tetragonal Ag2 Be1 Se4 Si1 (space group I-4) | r2SCAN+rVV10 | elongation ratio of the Wulff shape 1.11 | Wulff shape flatness 1 | Wulff area ratio A$_{hkl}$/A$_{total}$ for the dominant form 61 % | area-weighted mean surface energy from the Wulff construction 0.53 J/m2 | E$_f$ of a 5 nm nanoparticle -0.372 eV atom⁻¹ | ECS sphericity 0.93
rhombohedral InYTe$_2$ (space group R3m) | r2SCAN+rVV10 | elongation ratio of the Wulff shape 1
CeNi2Ga (space group Pmma) | r2SCAN+rVV10 | elongation ratio of the Wulff shape 1.13 | Wulff shape flatness 1.45 | Wulff area ratio A$_{hkl}$/A$_{total}$ for the dominant form 30 % | area-weighted mean surface energy from the Wulff construction 1.505 J/m2 | E$_f$ of a 5 nm nanoparticle -0.292 eV atom⁻¹ | ECS sphericity 0.91
rhombohedral SnInTe$_2$ (space group R-3m) | r2SCAN+rVV10 | elongation ratio of the Wulff shape 1 | Wulff shape flatness 1.044 | area-weighted mean surface energy from the Wulff construction 0.38 J/m2 | E$_f$ of a 5 nm nanoparticle -0.230 eV atom⁻¹ | ECS sphericity 0.96
ZrGeO4 (space group I41/a) | r2SCAN | elongation ratio of the Wulff shape 1 | Wulff shape flatness 1.331 | Wulff area ratio A$_{hkl}$/A$_{total}$ for the dominant form 35 % | area-weighted mean surface energy from the Wulff construction 1.41 J/m2 | E$_f$ of a 5 nm nanoparticle -2.684 eV atom⁻¹ | ECS sphericity 0.95
Heusler MnNi$_2$Sb | r2SCAN | elongation ratio of the Wulff shape 1 | Wulff shape flatness 1 | area-weighted mean surface energy from the Wulff construction 1.042 J/m2 | E$_f$ of a 5 nm nanoparticle -0.074 eV atom⁻¹ | ECS sphericity 0.91
SrZrGeO5 (space group C2/c) | r2SCAN+rVV10 | elongation ratio of the Wulff shape 1.05 | Wulff shape flatness 1.55 | Wulff area ratio A$_{hkl}$/A$_{total}$ for the dominant form 31 % | area-weighted mean surface energy from the Wulff construction 1.28 J/m2 | E$_f$ of a 5 nm nanoparticle -2.887 eV atom⁻¹ | ECS sphericity 0.91
AuZn5 (space group P-62m) | r2SCAN | elongation ratio of the Wulff shape 1 | Wulff shape flatness 1 | Wulff area ratio A$_{hkl}$/A$_{total}$ for the dominant form 54 % | area-weighted mean surface energy from the Wulff construction 0.82 J/m2 | E$_f$ of a 5 nm nanoparticle -0.020 eV atom⁻¹ | ECS sphericity 0.90
thiospinel Zr$_2$CuS$_4$ | r2SCAN+rVV10 (remark: with most of the surface rearranged) | elongation ratio of the Wulff shape 1 | Wulff shape flatness 1 | area-weighted mean surface energy from the Wulff construction 0.877 J/m2 | E$_f$ of a 5 nm nanoparticle -1.413 eV atom⁻¹
orthorhombic V$_2$NbC (space group Cmcm) | r2SCAN | elongation ratio of the Wulff shape 1.01 | Wulff shape flatness 1.11 | Wulff area ratio A$_{hkl}$/A$_{total}$ for the dominant form 18 % | area-weighted mean surface energy from the Wulff construction 3.03 J/m2 | E$_f$ of a 5 nm nanoparticle -0.144 eV atom⁻¹ | ECS sphericity 0.97
monoclinic CsAsBr$_4$ (space group C2/m) | r2SCAN+rVV10 | elongation ratio of the Wulff shape 1.23 | Wulff shape flatness 1.33 | Wulff area ratio A$_{hkl}$/A$_{total}$ for the dominant form 37 % | area-weighted mean surface energy from the Wulff construction 0.14 J/m2 | E$_f$ of a 5 nm nanoparticle -0.983 eV atom⁻¹ | ECS sphericity 0.87
TaBSe (space group R-3m) | r2SCAN+rVV10 | elongation ratio of the Wulff shape 1 | Wulff shape flatness 6.08 | Wulff area ratio A$_{hkl}$/A$_{total}$ for the dominant form 74 % | area-weighted mean surface energy from the Wulff construction 0.501 J/m2 | E$_f$ of a 5 nm nanoparticle -0.783 eV atom⁻¹ | ECS sphericity 0.57
PbSb2O6-type CaSb2O6 (space group P-31m) | r2SCAN | elongation ratio of the Wulff shape 1 | Wulff shape flatness 1.43 | Wulff area ratio A$_{hkl}$/A$_{total}$ for the dominant form 84 % | area-weighted mean surface energy from the Wulff construction 1.056 J/m2 | E$_f$ of a 5 nm nanoparticle -1.952 eV atom⁻¹ | ECS sphericity 0.89
BaBiAs2 (space group C2/m) | r2SCAN+rVV10 | elongation ratio of the Wulff shape 1.03 | Wulff shape flatness 1.322 | Wulff area ratio A$_{hkl}$/A$_{total}$ for the dominant form 24 % | area-weighted mean surface energy from the Wulff construction 0.55 J/m2 | E$_f$ of a 5 nm nanoparticle -0.579 eV atom⁻¹ | ECS sphericity 0.93
rhombohedral Sn$_2$BaP$_2$ (space group R-3m) | r2SCAN | elongation ratio of the Wulff shape 1 | Wulff shape flatness 1.62 | Wulff area ratio A$_{hkl}$/A$_{total}$ for the dominant form 51 % | area-weighted mean surface energy from the Wulff construction 0.27 J/m2 | E$_f$ of a 5 nm nanoparticle -0.518 eV atom⁻¹ | ECS sphericity 0.82
Bi2Ga4O9 (space group Pbam) | r2SCAN | elongation ratio of the Wulff shape 1.15 | Wulff shape flatness 1.18 | area-weighted mean surface energy from the Wulff construction 0.998 J/m2 | E$_f$ of a 5 nm nanoparticle -1.734 eV atom⁻¹ | ECS sphericity 0.91